First-principles data

## gas-phase dissociative ionization e⁻ + allyl → C2H3 + CH2⁺ + 2 e⁻, parent molecule: allyl radical
r2SCAN-D4//ωB97X-D3(BJ) results
remark: not checked against measurements
thermochemical threshold Eth(0 K): 15.75 eV

## adsorbed arsenic atom on freestanding single-layer arsenene (β phase)
HSE06 results
remark: depends on the cell's size; a charge is only barely stable; such values missed their lab check
donor level (+1/0) above Ev: 0.06 eV
donor level (+1/0) below Ec: 2.21 eV
Fermi-level position of the +1/0 charge-state transition, with the vacuum level as zero: -5.79 eV

## R3m phase of InGaZnO4 with silicon impurities occupying 6.25% of the zinc lattice sites (7.7×10²⁰ per cm³), Ga/Zn layer-ordered crystal, periodic neutral dopants on Cs sites, pristine r2SCAN cell, no SOC
r2SCAN results
remark: the same calculation in HSE06 missed its lab check
Burstein–Moss shift ΔEBM (undoped host, rigid bands, same electron concentration): 1.439 eV
electron optical mass (pristine host, rigid-band model, same carrier concentration): 0.498 m_0
rigid-band unscreened plasma energy of the pristine host at equal electron density: 2.06 eV

## reaction MoCp(CO)2(NO)* → Mo(CO)2(NO)* + (Cp)* on Mo(110) precovered with 1.1 (Cp) per nm², slab cell with a surface area of 1.75 nm²
r2SCAN+rVV10//rev-vdW-DF2 results
remark: the same calculation in rev-vdW-DF2 missed its lab check on clean surfaces' barriers; DFT didn't follow the whole path
transition-state level on the energy profile, with the gas-phase reactant as zero: -4.07 eV

## amorphous In-Ga-Zn oxide (In:Ga:Zn = 1:3:2), O atom (bonded to 1 In, 1 Ga and 1 Zn at 1.83 to 2.15 Å), defect-free, quenched sample 5
HSE06 on r2SCAN geometries results
remark: such values missed their lab check; a learned potential made the glass
¹⁷O quadrupole coupling constant (C_Q): 5.52 MHz

## gaseous SiCl(OSiH3)⁺, doublet, cation of: chloro(siloxo)silicon
ωB97X-D3(BJ) results
center–ligand internuclear distance R(Si–Cl): 1.972 Å
center–ligand internuclear distance R(Si–O): 1.546 Å
Cl-Si-O angle (at the central atom): 122 degrees

## monoclinic ordered Ga0.125Al0.875N in Cm, Ge_Ga defect, ordered phase of the alloy
r2SCAN results
remark: this charge state isn't settled
Bader charge on Ge for defect charge state q = +1: 2.07 e
Bader charge on Ge for defect charge state q = -1: 0.99 e

## gaseous ZrClI, name: chloroiodozirconium
r2SCAN-D4//ωB97X-D3(BJ) results
remark: the singlet is spin-contaminated, so the true gap is probably about twice this
ΔE_elec(singlet − triplet): 0.18 eV

## hydroxylated α-Al2O3(0001) surface (15.3 bridging OH nm⁻²), reaction O-H* + O-AlEt2* → (O)2AlEt* + C2H6 (later ligand exchange; following O-H* + AlEt3 → O-AlEt2* + C2H6; the grafted Al is bonded to one O and one OH of the surface), in-plane supercell area 1.37 nm²
r2SCAN+rVV10 results
remark: this method missed its lab check on barriers
forward reaction barrier, Ea,fwd: 0.72 eV
activation energy of the reverse reaction starting from the adsorbed products: 2.01 eV

## O-vacancy defect in a-In-Ga-Zn-O of metal composition In:Ga:Zn = 10:1:1 (atomic), Fermi energy at EC, chemical potential set by ½O2
r2SCAN results
remark: a learned potential made the glass; not checked against measurements; some of its traps are shallow in r2SCAN, and may ionise in a larger cell
standard deviation of the formation energy over sites, charge state 0: 0.43 eV

## Si, Co diffusing interstitially, path: the lowest for long-range travel, charge 0
r2SCAN results
remark: a rival form or path lies close; this method missed its lab check
lowest principal component of the activation elastic dipole tensor, transition state minus the orientation average of the ground state (positive if the crystal expands): 1.8 eV
intermediate principal value of the saddle-point elastic dipole tensor relative to the orientation-averaged ground state (positive = expansive): 2.9 eV
highest principal value of the activation elastic dipole tensor (saddle point minus orientation-averaged ground state, positive for expansion): 4.3 eV

## bare Co(0001), inhibitor layer of 3-hexyne (bound by hexyne → C6H9* + ½ H2), 1.47 nm² cell
optB88-vdW//r2SCAN+rVV10 results
remark: r2SCAN+rVV10 missed its lab check on layers' densities and losses
ΔE_rxn per added molecule, 0 → 0.7 nm⁻²: -2.21 eV
ΔE_rxn per added molecule, 0.7 → 1.4 nm⁻²: -2.23 eV
ΔE_rxn per added molecule, 1.4 → 2 nm⁻²: -2.28 eV
ΔE_rxn per added molecule, 2 → 2.7 nm⁻²: -1.81 eV
ΔE_rxn per added molecule, 2.7 → 3.4 nm⁻²: -0.50 eV
ΔE_rxn per added molecule, 3.4 → 4.1 nm⁻²: 0.59 eV

## reactant complex of the gas-phase insertion WH2Cp2 + SiH2 → WH(SiH3)Cp2, in the singlet electronic state
ωB97X-D3(BJ) results
W–H distance (bond broken in the reaction): 1.74 Å
MBO(W–H) for the bond broken during the reaction: 0.61
tungsten–silicon distance for the bond that the reaction forms: 2.97 Å
Mayer bond order (MBO) of the W–Si bond created during the reaction: 0.52
silicon–hydrogen distance for the bond that the reaction forms: 1.80 Å
Mayer bond order (MBO) of the Si–H bond created during the reaction: 0.31

## WC in P-6m2, free-standing 0.46 nm diameter [10-10] nanowire, 8 atoms per repeat, as W4C4, 300 K, current along the wire
RPBE on rescaled r2SCAN geometries results
remark: not checked against measurements; partly reconstructed from the ideal cut
ballistic conductance at -0.2 eV relative to the Fermi level: 0.606 G₀
ballistic conductance at -0.1 eV relative to the Fermi level: 0.0175 G₀
ballistic conductance at +0.1 eV relative to the Fermi level: 0.0234 G₀
ballistic conductance at +0.2 eV relative to the Fermi level: 0.534 G₀

## Al(CH3)3 adsorbed on Rh(111) already carrying 7.0 CH3 adsorbates per square nanometre, slab cell with a surface area of 1.01 nm²
RPBE//rev-vdW-DF2 results
remark: the same calculation in rev-vdW-DF2 missed its lab check on clean surfaces; it binds differently on the clean surface
change in adsorption energy relative to the clean surface (positive = weaker binding): 0.98 eV

## amorphous TiO2 with 4.1 OH per nm², (1,3-cyclohexadiene)(p-cymene)ruthenium adsorbed, 1.46 nm² cell
transition-state theory on HSE06-D3(BJ)//r2SCAN+rVV10 results
remark: not checked against measurements; one patch of a glass that a learned potential made
Arrhenius activation energy of molecular desorption at 250 °C: 1.43 eV
common logarithm of k_des in s⁻¹ for the molecularly adsorbed species leaving intact at 150 °C: 1.5
common logarithm of k_des in s⁻¹ for the molecularly adsorbed species leaving intact at 250 °C: 4.8
common logarithm of k_des in s⁻¹ for the molecularly adsorbed species leaving intact at 350 °C: 7.0
common logarithm of k_des in s⁻¹ for the molecularly adsorbed species leaving intact at 450 °C: 8.6

## the reaction Al(CH3)3(g) + RuO4(g) → RuAl(s) + 3/2 C2H6(g) + 2 O2(g)
ωB97M(2) with measured sublimation enthalpies and rev-vdW-DF2's formation energy of the solid results
remark: the same calculation in ωB97M-V missed its lab check
298 K reaction enthalpy: 0.59 eV

## gas-phase dissociative ionization e⁻ + SiH3(dmae) → SiH3 + dmae⁺ (rearranged) + 2 e⁻, dmae: 2-dimethylaminoethoxo
CCSD(T)//ωB97X-D3(BJ) results
remark: not checked against measurements
thermochemical threshold Eth(0 K): 9.55 eV

## cubic TaC in Fm-3m, W randomly substituted for Ta, concentration 6% on the tantalum sublattice, 2.9 per 100 sites overall
LDA on PBEsol geometries results
density of states at the Fermi level: 0.33 states/(eV atom)

## cubic CoSi2 in Fm-3m, free-standing (111) slab, 0.92 nm thick,, 9 atomic planes, both surfaces ending in Si 0.77 Å above the adjacent Co plane as cut
RPBE on rescaled r2SCAN geometries results
density of states at the Fermi level: 0.849 states/(eV atom)

## ZnO:F (P63mc, [F] = 1.2×10²¹ cm⁻³, 2.78% of O sites), neutral dopants arranged periodically, fixed undoped r2SCAN cell, without spin-orbit interaction
r2SCAN results
remark: the same calculation in HSE06 missed its lab check
electron optical mass parallel to c for the rigid-band host at equal carrier concentration: 0.457 m_0
optical effective mass normal to c of the undoped host at the same electron density in the rigid-band approximation: 0.477 m_0

## gas-phase dissociation ZrCp(NMe2)3⁻ → Zr(NMe2)3⁻ + Cp
ωB97M-V//ωB97X-D3(BJ) results
remark: not checked against measurements; the ion is at best metastable
D(0 K): 3.94 eV

## gaseous Se(SiH3)2⁺, doublet, cation of: bis(silyl)selenium
ωB97X-D3(BJ) results
stockholder (Hirshfeld) charge on Se: 0.30 e
Hirshfeld charge on each silyl ligand: 0.35 e
Hirshfeld Nα − Nβ for the Se atom: 0.86
Hirshfeld spin population on each silyl ligand: 0.07

## SiCl2 adsorbed on Ir(111)
r2SCAN+rVV10//rev-vdW-DF2 results
remark: the same calculation in rev-vdW-DF2 missed its lab check on binding energies
Gibbs adsorption energy within the harmonic approximation at 200 °C and 10 Pa: -2.84 eV
Gibbs adsorption energy within the harmonic approximation at 300 °C and 10 Pa: -2.58 eV
Gibbs adsorption energy within the harmonic approximation at 400 °C and 10 Pa: -2.32 eV